formula, space group, functional, remark, result
Li15Pd4, I-43d, r2SCAN, "metallic, and in good metals electrons carry most of the heat", Wiedemann–Franz estimate of κe at room temperature 24 W/m·K; B/G 2.22; longitudinal sound velocity vL 4.05 km s⁻¹; transverse sound velocity 2.15 km s⁻¹; average sound velocity 2.40 km s⁻¹; Debye temperature (ΘD) 286 K; lower limit of lattice thermal conductivity 0.74 W/m·K
ordered Cs₀.₅Li₀.₅F, C2/c, r2SCAN, -, B/G 2.76; longitudinal sound velocity vL 3.40 km s⁻¹; transverse sound velocity 1.68 km s⁻¹; average sound velocity 1.88 km s⁻¹; Debye temperature (ΘD) 215 K; lower limit of lattice thermal conductivity 0.55 W/m·K
Zr₅Hf₄Mg, P4/mmm, r2SCAN, -, per-atom electron population of the occupied Hf(5d) states 3.0; Hf 5d-band center vs. EF (occupied states) -1.51 eV; per-atom electron population of the occupied Zr(4d) states 3.2; Zr 4d-band center vs. EF (occupied states) -1.41 eV
Sn₃ZnIr₄La₂, P4̄m2, r2SCAN, -, unscreened free-carrier plasma energy ħω_p 3.53 eV; smallest principal Drude plasma energy ħω_p 2.90 eV; lowest plasmon excitation energy 13.87 eV; solar absorptance at zero transmittance 45 %; luminous transmittance of a 10 nm thick film 24 %; width of the photon-energy range with hyperbolic dispersion 0.00 eV